Q: What does PBEsol give for Li₃AsSe₄ [#215]?
A: The E_f is -0.63 eV/atom.

Task: estimate the PBEsol result for SrNiIn₃ [#42] (remark: doubtful).
Answer: mean density of states in a window of roughly ±0.4 eV centred on EF 0.534 states/eV per atom

Q: What does PBEsol give for Pt₄Hg [#166]?
A: The atomic volume is 15.9 Å^3/atom.

Q: What does r²SCAN+SOC give for V2Rh3Ir3 [P-6m2]?
A: The mean density of states in a window of roughly ±0.2 eV centred on EF is 0.482 states/eV per atom.

Task: estimate the r²SCAN result for Sc₃Cu₂Zn [#123].
Answer: mean density of states in a window of roughly ±0.2 eV centred on EF 0.625 states/eV per atom

Q: What does r²SCAN give for Be2ZnCdSe4 [Pc]?
A: The average high-frequency dielectric constant is 6.025 and the long-wavelength index of refraction (isotropic average) is 2.454.

Task: estimate the HISS result for Y2Ni2In [Immm].
Answer: atomic volume 19.8 Å^3/atom

Q: What does PBEsol give for TaMnCoAl [F-43m] (at 4.5 GPa)?
A: The atomic volume is 12.4 Å^3/atom.

Task: estimate the AM05 result for BaPdZn₂Si [#107].
Answer: mean density of states in a window of roughly ±0.2 eV centred on EF 0.462 states/eV per atom

Q: What does MACE-MPA-0 (machine-learned potential) give for TiMoSi₄C₆ [#25] (remark: without LO-TO splitting)?
A: The top zone-centre optical mode is 794 cm⁻¹.

Q: What does HSE06 give for LaGaIn₂O₆ [#148]?
A: The bulk modulus B is 134 GPa.

Task: estimate the r²SCAN result for Ca3AsIBr2 [P4/mmm].
Answer: lowest zone-center optical phonon frequency (negative if imaginary) 16.56 cm⁻¹, average high-frequency dielectric constant 4.787 and long-wavelength index of refraction (isotropic average) 2.188